DFT results

| compound | system | functional | remark | bond dissociation enthalpy (BDE) at 298 K [kJ/mol] |
|---|---|---|---|---|
| gas-phase reaction AlCl2(acac) → AlCl2 + acac | acac: acetylacetonato | CCSD(T)//PBE0-D3(BJ) | not checked against measurements | 586.2 |